Computed values

Compound; Space group; Theory; Result
SrRhGeSi2; I4mm; r2SCAN; "NN Rh–Si separation 2.38 angstrom; NN Rh–Ge separation 2.51 angstrom; NN Sr–Ge separation 3.17 angstrom"
LaNiSn3; Pmn21; r2SCAN; "NN Ni–Sn separation 2.50 angstrom; NN La–Ni separation 3.16 angstrom"
MgUI6; P-31m; r2SCAN+rVV10; "NN Mg–I separation 2.93 angstrom; NN U–I separation 3.01 angstrom"
Mg4RhPt3; I4/mmm; r2SCAN; "NN Mg–Pt separation 2.69 angstrom; NN Mg–Rh separation 2.69 angstrom"
LaPt3Al2; P6/mmm; r2SCAN; "NN Pt–Al separation 2.56 angstrom; NN La–Al separation 3.26 angstrom"
Rb2PO3; C2/m; r2SCAN; "NN P–O separation 1.54 angstrom; NN Rb–O separation 2.82 angstrom"
CuGa3As2Te2; P-4m2; r2SCAN+rVV10; "NN Ga–As separation 2.47 angstrom; NN Cu–Te separation 2.53 angstrom"
strontium monofluoride (SrF); Fddd; r2SCAN; NN Sr–F separation 2.50 angstrom
Sr4Sn5Ge2; P2/m; r2SCAN; "nearest-neighbour spacing d(Ge–Ge) 2.51 angstrom; NN Sn–Ge separation 2.74 angstrom; nearest-neighbour spacing d(Sn–Sn) 2.96 angstrom; NN Sr–Ge separation 3.39 angstrom"
BaSrMgAs2; Cmc21; r2SCAN+rVV10; "NN Mg–As separation 2.67 angstrom; NN Sr–As separation 3.06 angstrom; NN Ba–As separation 3.20 angstrom"
ScIrSi; Pnma; r2SCAN; "NN Ir–Si separation 2.43 angstrom; NN Sc–Si separation 2.79 angstrom"
As2Te5; C2/m; r2SCAN+rVV10; "NN As–Te separation 2.65 angstrom; nearest-neighbour spacing d(Te–Te) 3.00 angstrom"
Ba2Pt6BSb; R-3m; r2SCAN; "NN Pt–B separation 2.17 angstrom; NN Pt–Sb separation 2.67 angstrom; NN Ba–Pt separation 3.31 angstrom"
SrAu4In2Al; R-3m; r2SCAN; "NN Au–In separation 2.71 angstrom; NN Au–Al separation 2.73 angstrom; NN Sr–Au separation 3.35 angstrom"
ZrTaW4; F-43m; r2SCAN; "nearest-neighbour spacing d(W–W) 2.66 angstrom; NN Ta–W separation 3.13 angstrom; NN Zr–W separation 3.13 angstrom"
Ti2Au; I4/mmm; r2SCAN; "nearest-neighbour spacing d(Ti–Ti) 2.82 angstrom; NN Ti–Au separation 2.84 angstrom"